At the r²SCAN level, the Sr-Mg-In compound SrMg6In2 (P4/mmm, tetragonal) shows an interband ε2 (3 eV) of 7.5 and an interband ε2 (5 eV) of 1.8.

According to r2SCAN+rVV10, Cu2 O4 S2 Sb2 Y1 (I4/mmm, tetragonal) has an interband ε2 (0.5 eV) of 8.3, an interband ε2 (0.75 eV) of 1.1, an interband ε2 (1 eV) of 0.32, an interband ε2 (1.25 eV) of 0.63, an interband ε2 (1.5 eV) of 0.83 and an interband ε2 (2 eV) of 2.7.

At the r²SCAN level, Ru2GaAl (P4/mmm) shows an interband ε2 (0.5 eV) of 27, an interband ε2 (0.75 eV) of 7.9, an interband ε2 (1 eV) of 4.2, an interband ε2 (1.25 eV) of 2.3, an interband ε2 (1.5 eV) of 1.5 and an interband ε2 (2 eV) of 2.9.

At the r²SCAN level, LiCaGe (lithium calcium germanide) (Pnma, orthorhombic) shows an interband ε2 (3 eV) of 9.5 and an interband ε2 (5 eV) of 6.5.

According to r²SCAN, the Ca-Pd-Sn compound Ca2Pd2Sn (Fdd2, orthorhombic) has an interband ε2 (0.5 eV) of 63, an interband ε2 (0.75 eV) of 56, an interband ε2 (1 eV) of 46, an interband ε2 (1.25 eV) of 35, an interband ε2 (1.5 eV) of 24 and an interband ε2 (2 eV) of 14.

According to r2SCAN+rVV10, CaSbAs (Cmcm) has an interband ε2 (0.5 eV) of 44, an interband ε2 (0.75 eV) of 39, an interband ε2 (1 eV) of 32, an interband ε2 (1.25 eV) of 20, an interband ε2 (1.5 eV) of 14 and an interband ε2 (2 eV) of 8.0.

According to r²SCAN, the Y-Mg-Pd-In compound Y3Mg2Pd3In (Amm2, orthorhombic) has an interband ε2 (3 eV) of 8.4 and an interband ε2 (5 eV) of 5.9.

At the r²SCAN level, the Sc-Mg-Zr compound ScMg2Zr4 (Cmmm, orthorhombic) shows an interband ε2 (0.5 eV) of 93, an interband ε2 (0.75 eV) of 66, an interband ε2 (1 eV) of 50, an interband ε2 (1.25 eV) of 37, an interband ε2 (1.5 eV) of 29 and an interband ε2 (2 eV) of 19.